| Crystal | Theory | Remark | Result |
|---|---|---|---|
| one adsorbed Cu atom at an A-type step (square microfacet) of Cu(111) with an alternating Cu–Bi step edge | transition-state theory on RPBE with r2SCAN+rVV10's prefactor | the same calculation in r2SCAN+rVV10 missed its lab check on barriers; the adatom is metastable, as it's lower once it enters or rearranges the surface; the added element's arrangement is assumed; only a scale, as the barrier is under 3 kT | intralayer hop rate per path on the terrace, 25 °C 1.3e+11 s⁻¹; intralayer hop rate per path on the terrace, 100 °C 2.3e+11 s⁻¹; intralayer hop rate per path on the terrace, 250 °C 4.2e+11 s⁻¹; intralayer hop rate per path on the terrace, 400 °C 5.9e+11 s⁻¹ |
| one adsorbed ruthenium atom at a step with a triangular microfacet (B type) on the (111) surface of iridium | transition-state theory on PBEsol with r2SCAN+rVV10's prefactor | the same calculation in r2SCAN+rVV10 missed its lab check on barriers; functionals disagree on its spin | intralayer hop rate per path on the terrace, 25 °C 1.2e+06 s⁻¹; intralayer hop rate per path on the terrace, 100 °C 2.3e+07 s⁻¹; intralayer hop rate per path on the terrace, 250 °C 6.1e+08 s⁻¹; intralayer hop rate per path on the terrace, 400 °C 3.8e+09 s⁻¹ |
| a single Rh adatom at an A step (with a square microfacet), with Co in every second site of its edge, of Rh(111) | transition-state theory on r2SCAN+rVV10 with PBEsol's prefactor | this method missed its lab check on barriers; the added element's arrangement is assumed; only a scale, as the barrier is under 3 kT | intralayer hop rate per path on the terrace, 250 °C 1.5e+11 s⁻¹; intralayer hop rate per path on the terrace, 400 °C 2.8e+11 s⁻¹ |
| single Ru adatom at a square-microfacet (A-type) step on Ru(0001) with Ge occupying every third site along its edge | transition-state theory on r2SCAN+rVV10 with PBEsol's prefactor | this method missed its lab check on barriers; the program warned about an electronic state; functionals disagree on its spin; the slab's magnetism may be an artefact; the added element's arrangement is assumed | intralayer hop rate per path on the terrace, 25 °C 36000 s⁻¹; intralayer hop rate per path on the terrace, 100 °C 1.4e+06 s⁻¹; intralayer hop rate per path on the terrace, 250 °C 9.5e+07 s⁻¹; intralayer hop rate per path on the terrace, 400 °C 9.8e+08 s⁻¹ |